When the band of the symmetric B-Cl stretch of Cl bonded to B and Ru (mixed with the Ru-B stretch of B bonded to two Cl and three Ru; one mode per cell) at the reacting site after the step BCl3 → BCl2* + Cl* on Ru(0001) with no preadsorbed species (1.0 nm² surface cell) is calculated with r2SCAN+rVV10 (remark: the product may have lower forms), the average bond length for the stretching mode is 1.884 Å, the longitudinal interatomic force constant (Cartesian IFC) of the bond is 6.2 eV/Å² and the relative weight of the specified vibration in the band is 55 %.